DFT results

With DFT (PBE), we obtain for rhombohedral YAlIn2N4 [No. 166] (remark: doubtful: it includes the strain energy of another functional's geometry) an alloy formation enthalpy from the R-3m parent compounds YIn3N4 and YAl3N4 of 75.22 meV/atom.